Q: What does r²SCAN give for TiIn (Imma, No. 74) (remark: doubtful: it includes the strain energy of another functional's geometry)?
A: The mixing enthalpy (reference states: Ti and In, both in space group P63/mmc) is -181.8 meV/atom.